Computed values

Si3GeSn2 (I-4m2), at 3 GPa | PBEsol | a: 4.078 Å | cell length c: 17.33 Å | crystallographic density Dx: 4.543 g/cm3 | average nearest-neighbor distance ⟨dNN⟩: 2.480 Å
Ta2NbSi6 (C222), +2% equibiaxial strain in (001) | PBEsol | a: 4.860 Å | lattice constant b: 8.421 Å | cell length c: 6.517 Å | crystallographic density Dx: 7.761 g/cm3 | average nearest-neighbor distance ⟨dNN⟩: 2.568 Å | shortest Nb nearest-neighbour distance: 2.601 Å
Nb3MoS8 (Cm) | PBE+D3(BJ) | a: 11.88 Å | lattice constant b: 3.264 Å | cell length c: 11.32 Å | crystallographic density Dx: 4.836 g/cm3 | average nearest-neighbor distance ⟨dNN⟩: 2.435 Å | angle β between the conventional lattice vectors a and c: 99.06 degrees
Ga2PAs (Cm), -1% equibiaxial strain in (100) | r2SCAN | a: 13.06 Å | lattice constant b: 3.890 Å | cell length c: 11.00 Å | crystallographic density Dx: 4.822 g/cm3 | average nearest-neighbor distance ⟨dNN⟩: 2.372 Å | shortest P nearest-neighbour distance: 2.350 Å
Al2RuFeO6 (R3) | PBEsol (remark: doubtful) | a: 4.932 Å | cell length c: 13.33 Å | crystallographic density Dx: 5.445 g/cm3 | average nearest-neighbor distance ⟨dNN⟩: 1.895 Å | shortest O nearest-neighbour distance: 1.857 Å | longest O–X distance (X = first-shell neighbor): 2.086 Å
Au2In5 (I4/mmm), at 8 GPa | PBE | a: 3.246 Å | cell length c: 28.25 Å | crystallographic density Dx: 10.80 g/cm3 | average nearest-neighbor distance ⟨dNN⟩: 3.015 Å | average nearest-neighbor distance at the 13-coordinate Au site: 3.094 Å
Ba2ZrTiO6 (P4/mmm), at 4 GPa | PBEsol | a: 4.074 Å | cell length c: 8.081 Å | crystallographic density Dx: 6.310 g/cm3 | average nearest-neighbor distance ⟨dNN⟩: 2.160 Å | shortest Ba nearest-neighbour distance: 2.813 Å | longest Ba–X distance (X = first-shell neighbor): 2.926 Å
In4Se3S (P3m1) | r2SCAN+D3(BJ) | a: 3.984 Å | cell length c: 16.79 Å | crystallographic density Dx: 5.239 g/cm3 | average nearest-neighbor distance ⟨dNN⟩: 2.614 Å | shortest S nearest-neighbour distance: 2.550 Å | longest S–X distance (X = first-shell neighbor): 2.550 Å
Zr4Ti2NbN7 (R-3m), -1% equibiaxial strain in (0001) | PBE | a: 3.136 Å | cell length c: 54.73 Å | crystallographic density Dx: 6.964 g/cm3 | average nearest-neighbor distance ⟨dNN⟩: 2.218 Å | shortest Nb nearest-neighbour distance: 2.219 Å | longest Nb–X distance (X = first-shell neighbor): 2.219 Å
HfTi3O8 (P2/m), -0.5% equibiaxial strain in (001) | PBEsol | a: 4.616 Å | lattice constant b: 3.004 Å | cell length c: 9.345 Å | crystallographic density Dx: 5.768 g/cm3 | average nearest-neighbor distance ⟨dNN⟩: 1.967 Å | shortest Hf nearest-neighbour distance: 2.034 Å
Fe5Ni3 (Cmmm), +2.4% biaxial strain in the (100) plane | LDA (remark: doubtful) | a: 4.763 Å | lattice constant b: 14.30 Å | cell length c: 2.462 Å | crystallographic density Dx: 9.019 g/cm3 | average nearest-neighbor distance ⟨dNN⟩: 2.372 Å | shortest Fe nearest-neighbour distance: 2.363 Å
MgHgZn2O4 (P3m1) | PBE | a: 3.346 Å | cell length c: 11.25 Å | crystallographic density Dx: 6.391 g/cm3 | average nearest-neighbor distance ⟨dNN⟩: 2.021 Å | shortest Zn nearest-neighbour distance: 1.963 Å | longest Zn–X distance (X = first-shell neighbor): 2.038 Å